Computed values

1. Ge(111), with one Cl on each top Ge atom, after adsorbing 3.2 Cl per nm², removal of one surface atom as GeCl4(g), 1.25 nm² cell: RPBE//r2SCAN+rVV10 (remark: not checked against measurements; a rebuilt layer, which a real surface needn't reach; an upper bound) lowest removal energy found among the sites, with any ligands supplied by the surface -0.02 eV